Simulation summary

r2SCAN meta-GGA run on α-Al2O3 [R-3c], Hf on Al's site next to La on Al's site, charge +1 (remark: such values missed their lab check, which had only other elements) finished: initial-state Al 2p binding-energy shift from the perfect crystal (mean over 2 atoms 3.1 Å from the defect's centre) = 0.41 eV